With PBE+D3(BJ), we obtain for ScHS₂ (Cmc2₁) ((010) plane strained biaxially by +0.5%) a maximum first-shell S–neighbour separation r_max of 2.605 angstrom and an out-of-plane strain normal to (010) of -0.574 %.
Calculations on ZrWMo₂S₈ (Pmm2) (+1% uniaxial strain parallel to [100]) with PBE+D3(BJ) yield a maximum first-shell S–neighbour separation r_max of 2.557 angstrom and a mean strain normal to the load axis of -0.192 %.
Calculations on Mo2VReS8 (Pmm2) (+2% biaxial strain in the (010) plane) with PBE+D3(BJ) yield a maximum first-shell S–neighbour separation r_max of 2.422 angstrom and an out-of-plane strain normal to (010) of -0.317 %.
Calculations on CuTaS3 (Pnma) with DFT (PBEsol) yield a maximum first-shell S–neighbour separation r_max of 2.675 angstrom.
Calculations on ordered MoTe₁.₇₅S₀.₂₅ (Cm) ((001) plane strained biaxially by -1.5%) with rev-vdW-DF2 yield a maximum first-shell S–neighbour separation r_max of 2.442 angstrom and an out-of-plane strain normal to (001) of 0.557 %.
With DFT (PBEsol), we obtain for La4O3S3 (P2/m) (at 1.5 GPa) a maximum first-shell S–neighbour separation r_max of 2.969 angstrom and a dilatation ΔV/V of -2.024 %.
With DFT (PBE), we obtain for ordered ZnS₀.₈₇₅Se₀.₁₂₅ (Pm) (-1.5% uniaxial strain parallel to [010]) a maximum first-shell S–neighbour separation r_max of 2.379 angstrom and a mean strain normal to the load axis of 0.420 %.
With PBE+D3(BJ), we obtain for WMoS4 (Pm) (-1% biaxial strain in the (001) plane) a maximum first-shell S–neighbour separation r_max of 2.400 angstrom and an out-of-plane strain normal to (001) of 0.525 %.
With DFT (PBEsol), we obtain for WS₂ (P2₁/c) (-1% uniaxial strain parallel to [001]) a maximum first-shell S–neighbour separation r_max of 2.734 angstrom and a mean strain normal to the load axis of 0.111 %.
With rev-vdW-DF2, we obtain for W2Mo2STe7 (Pm) (-2% uniaxial strain along [100]) a maximum first-shell S–neighbour separation r_max of 2.455 angstrom and a mean strain normal to the load axis of 0.417 %.
Calculations on NaLi₂Bi₃S₆ (C2/m) ((010) plane strained biaxially by -1.5%) with DFT (PBE) yield a maximum first-shell S–neighbour separation r_max of 2.878 angstrom and an out-of-plane strain normal to (010) of 0.893 %.
Calculations on Zn₃S₂Se (C222) (-2.4% uniaxial strain parallel to [010]) with DFT (PBE) yield a maximum first-shell S–neighbour separation r_max of 2.404 angstrom and a mean strain normal to the load axis of 0.674 %.
Calculations on Cd3Zn3STe5 (Cm) (-1.5% biaxial strain in the (001) plane) with DFT (PBEsol) yield a maximum first-shell S–neighbour separation r_max of 2.540 angstrom and an out-of-plane strain normal to (001) of 1.053 %.
Calculations on ordered Sn₀.₅Ge₀.₅S (Pmn2₁) (P = 2 GPa) with rVV10 yield a maximum first-shell S–neighbour separation r_max of 2.681 angstrom and a dilatation ΔV/V of -5.351 %.
With DFT (PBE), we obtain for InS (Pnnm) ((100) plane strained biaxially by +3.6%) a maximum first-shell S–neighbour separation r_max of 2.611 angstrom and an out-of-plane strain normal to (100) of -7.221 %.
Calculations on Ta₂NiS₅ (Cmcm) with PBE+D3(BJ) yield a maximum first-shell S–neighbour separation r_max of 2.526 angstrom.